Calculated properties

HfNb3N4 (#221); PBE (remark: doubtful: it includes the strain energy of another functional's geometry); energy of formation: -1.2 eV per atom
Ru2CoNi (Fm-3m), at 6 GPa; PET-OMat-S (machine-learned potential); volume: 12 Å³ per atom
Zn6S2Se3Te (#156); Stillinger-Weber (force field); shear modulus (Hill average): 34.74 GPa; Young's modulus (Hill average): 91.81 GPa; elastic constant C11: 144.8 GPa; elastic constant C12: 70.30 GPa; elastic constant C13: 55.17 GPa; elastic constant C33: 125.8 GPa
Al7P6As (#160); PET-MAD-S 1.6 (machine-learned potential); lowest optical phonon at the zone centre (negative if imaginary): 52.01 cm⁻¹
Ga4PN3 (#215); PBE; lowest optical phonon at the zone centre (negative if imaginary): 147.2 cm⁻¹
ZrSnSi2O8 (#71), (001) biaxial strain, ε = -4.5%; HSE06@PBE; calculated smallest direct gap: 5.519 eV
HfZrN (#65), -1% [010] uniaxial strain; r²SCAN; lowest optical phonon at the zone centre (negative if imaginary): 32.57 cm⁻¹
TaNbCN (#156); PBE; volume: 11 Å³ per atom
silica (#180), uniaxially strained by +1.5% along [1-100], zero transverse strain; r²SCAN; mean distance to the nearest neighbour: 1.614 Å; shortest distance from O to its first shell of neighbours: 1.612 Å; longest distance from O to its first shell of neighbours: 1.615 Å
Sr2RhO4 (I4/mmm); PET-OMat-S (machine-learned potential); volume: 14 Å³ per atom
vanadium(III) oxyfluoride (#166); PBEsol; largest spin moment on one atom: 1.865 μB
MoSiC2 (P-4m2), +2% biaxial strain in the (001) plane; AM05 (remark: doubtful); energy relative to the unstrained cell: 8.171 meV/atom